Simulation summary

Ti2Ru3Sb2 in R3m by r²SCAN -> electron effective mass m* 0.79 m_e
CrB-type GaNd by r²SCAN -> CIE 1976 lightness 71, CIELAB a* (+ red, − green) 2, CIELAB yellow-blue coordinate b* 0.00, C* (CIELAB color) 2
FeRh5Ga4 in P4/mmm by r²SCAN -> Fermi-level DOS projected onto Fe 3d orbitals (per eV per Fe atom) 0.70, Fermi-level DOS projected onto Rh 4d orbitals (per eV per Rh atom) 0.33, Fermi-level DOS projected onto Ga 4s orbitals (per eV per Ga atom) 0.048, Fermi-level DOS projected onto Ga 4p orbitals (per eV per Ga atom) 0.11
In2Sc13 in P-1, no. 2 by r²SCAN -> number of electrons outside the atoms per formula unit 0.79
TaV2Sn in P4/mmm by r²SCAN -> N(E_F) including spin-orbit coupling 0.52 per eV per atom
I6KNp2 in P-31m, no. 162 by r2SCAN+rVV10 -> magnetic polarization J 0.26 T, degree of spin polarisation at the Fermi energy 100 %
AuNV3 in Imma, no. 74 by r²SCAN -> Fermi-level DOS projected onto V 3d orbitals (per eV per V atom) 0.78, Fermi-level DOS projected onto Au 5d orbitals (per eV per Au atom) 0.095, Fermi-level DOS projected onto N 2p orbitals (per eV per N atom) 0.045
As2KMnO7 in P-1, no. 2 by r2SCAN+U shifted to the HSE06 gap -> E_onset (direct absorption, α = 1/μm) 3.38 eV, theoretical energy difference ΔE (absorption onset minus band gap) 0.28 eV, E_onset (direct absorption, α = 10/μm) 4.51 eV, α_dir(589 nm) 0.00 per μm, theoretical maximum power conversion efficiency of a 0.5 μm thick solar cell from direct absorption 1.6 %
Ni3O7Zn in R-3, no. 148 by r2SCAN+U shifted to the HSE06 gap -> theoretical energy difference ΔE (absorption onset minus band gap) 0.03 eV, E_onset (direct absorption, α = 10/μm) 2.88 eV, α_dir(589 nm) 0.00 per μm, theoretical maximum power conversion efficiency of a 0.5 μm thick solar cell from direct absorption 8.4 %
Y6Ge3Se2S in C2/m by r²SCAN -> distance between the nearest yttrium and germanium atoms 2.85 angstrom, distance between the nearest yttrium and sulfur atoms 2.92 angstrom, distance between the nearest yttrium and selenium atoms 2.96 angstrom
Ca2LaPtSr in P4/mmm, no. 123 by r²SCAN -> avg. Bader vol. (Sr) 37.9 Å³, avg. Bader vol. (Ca) 20.8 Å³, avg. Bader vol. (La) 52.7 Å³, avg. Bader vol. (Pt) 59.4 Å³
AgAl2 in Pmmn, no. 59 by r²SCAN -> Fermi-level DOS projected onto Ag 4d orbitals (per eV per Ag atom) 0.048, Fermi-level DOS projected onto Al 3p orbitals (per eV per Al atom) 0.23
MnNi4 in Immm by r²SCAN -> unscreened Drude plasma energy 6.17 eV, minimum unscreened plasma energy over polarizations 5.60 eV, −ε_1/ε_2 at 633 nm 0.38, fraction of incident sunlight absorbed by an opaque specimen 34 %, T_vis of a 10 nm film 20 %, hyperbolic window width 0.00 eV
K2Na2SSe in P4mm, no. 99 by r2SCAN+rVV10 -> K 3p electron count per atom (filled states) 6.0, K 3p-band center vs. VBM (occupied states) -13.34 eV, Se 4p electron count per atom (filled states) 5.4, Se 4p-band center vs. VBM (occupied states) -0.63 eV, S 3p electron count per atom (filled states) 5.4, S 3p-band center vs. VBM (occupied states) -0.72 eV
Cu2SeTe2Zr in C2/m, no. 12 by r²SCAN -> real part ε_1 of the complex permittivity for 633 nm light 12, imaginary permittivity ε″ at 633 nm 7.9
GdY3Ag4 in P4/mmm by r²SCAN -> avg. Bader vol. (Gd) 19.9 Å³, avg. Bader vol. (Y) 17.2 Å³, avg. Bader vol. (Ag) 30.1 Å³